Computed values

NbRh2Pt (space group P4/mmm) / DFT (r2SCAN) / ηQ(Rh) 0.29
NbVCoPt (space group Pmmm) / DFT (r2SCAN) / ηQ(Co) 0.08
CaSn3Se4 (space group Cmmm) / r2SCAN+rVV10 / ηQ(Ca) 0.07
VMoRuPt (space group Pmmm) / DFT (r2SCAN) / ηQ(Mo) 0.11
TiV2Pt (space group P42/mmc) / DFT (r2SCAN) / ηQ(V) 0.43
Sr2RhIr2 (space group Immm) / DFT (r2SCAN) / ηQ(Rh) 0.38
Rb4NaNp3S8 (space group R-3m) / r2SCAN+rVV10 / ηQ(Na) 0.07
TaNiPt (space group Ama2) / DFT (r2SCAN) / ηQ(Ta) 0.16
AgIr2O6 (space group P-31m) / DFT (r2SCAN) / ηQ(Ag) 0.09 / electric field gradient Vzz at Ir -4.27 ×10²¹ V/m² / ηQ(Ir) 0.92 / Ir quadrupolar coupling magnitude 84.3 MHz / maximum iridium nuclear quadrupole resonance (NQR) frequency 47.7 MHz
LaMg2Au2Zn2 (space group R-3m) / DFT (r2SCAN) / ηQ(Au) 0.00 / Au quadrupolar coupling magnitude 285 MHz / maximum gold nuclear quadrupole resonance (NQR) frequency 143 MHz
V2CoPt8 (space group C2/m) / DFT (r2SCAN) / ηQ(V) 0.58 / electric field gradient Vzz at Co -4.04 ×10²¹ V/m² / ηQ(Co) 0.99
NbRuRhPt (space group Pmmm) / DFT (r2SCAN) / ηQ(Rh) 0.49 / electric field gradient Vzz at Pt 4.52 ×10²¹ V/m² / ηQ(Pt) 0.08
NiPt2 (space group Pnma) / DFT (r2SCAN) / ηQ(Ni) 0.14
Ba2CaIr (space group Immm) / r2SCAN+rVV10 / ηQ(Ba) 0.01
ZrPd2Au (space group Pmmn) / DFT (r2SCAN) / ηQ(Pd) 0.39
NiIrS4 (space group P21/c), 193Ir Mössbauer effect / DFT (r2SCAN) / ηQ(Ir) 0.98
In2HfS3 (space group P21/m) / r2SCAN+rVV10 / ηQ(Hf) 0.68
Ag2AuF6 (space group P21/c) / DFT (r2SCAN) / ηQ(Ag) 0.38 / electric field gradient Vzz at Au -16.5 ×10²¹ V/m² / ηQ(Au) 0.33 / Au quadrupolar coupling magnitude 218 MHz / maximum gold nuclear quadrupole resonance (NQR) frequency 111 MHz
Ca2RuOsO6 (space group P21/m) / DFT (r2SCAN) / ηQ(Ru) 0.37 / electric field gradient Vzz at Os 8.53 ×10²¹ V/m² / ηQ(Os) 0.63
KAg2IrF8 (space group P2/m) / DFT (r2SCAN) / ηQ(Ag) 0.02
CoNiIr (space group Imm2) / DFT (r2SCAN) / ηQ(Ni) 0.11
LaNi2Au3 (space group Imm2) / DFT (r2SCAN) / ηQ(La) 0.35
La2Y3Pt4 (space group P21/c) / DFT (r2SCAN) / ηQ(La) 0.15
AgAu3Ga (space group P21/m) / DFT (r2SCAN) / ηQ(Ag) 0.18